DFT results

bare (100) face of TiN, N atom (in C4H10N; bonded to H and C, and to Ti of the surface) of the adsorbed product of the step SiH2(NHtBu)2 → SiH2(NHtBu)* + NHtBu*, adsorbed at a surface density of 0.86 × 10¹⁴ per cm² by r²SCAN on r²SCAN+rVV10 geometries (remark: the program warned about the relaxation's electronic state; the product may have lower forms; the hole is probably overscreened in this small cell) → Bader charge of N (with the core hole, counting its charge) -1.23 e, adsorbate's gain of Bader electrons with the core hole (which overstates the charge transfer) 0.52
aluminium nitride, defect pair of substitutional Hf on the Al site and substitutional Y on the Al site (HfAl–YAl), charge state +1 by r2SCAN → Bader charge of N (one atom 3.6 Å from the defect's centre) -2.28 e, Bader charge of Al (one atom 3.8 Å from the defect's centre) 2.40 e, Bader charge of Al (mean over 2 atoms 4.1 Å from the defect's centre) 2.40 e, Bader charge of N (one atom 4.2 Å from the defect's centre) -2.39 e, Bader charge of Al (mean over 2 atoms 4.4 Å from the defect's centre) 2.40 e, Bader charge of Al (one atom 6.1 Å from the defect's centre) 2.40 e